Calculated properties

Calculations on diamond cubic Si [Fd-3m] with r2SCAN+rVV10 yield an elastic constant C33 of 168 GPa, an elastic constant C44 of 81.1 GPa and an elastic constant C66 of 81.1 GPa. In experiments on it, the C33 is 165.7 GPa (single crystal, literature standard; sample axes, axes 1 and 2 not cube axes) and the C44 is 79 GPa (diamond, single crystal, 298 K, p-type, 160 ohm cm, Debye-Sears effect).
Calculations on rock-salt vanadium(III) nitride [#225] with rVV10 yield a spin moment of V of 0.46 μB.
Calculations on scheelite-type BaWO4 [I41/a] with r2SCANh yield a bulk modulus of 63 GPa. Experimentally, it has a bulk modulus of 57 GPa.
With PBE0, we obtain for Fe1 Ti1 [#221] a net magnetic moment of 0.3 μB per atom.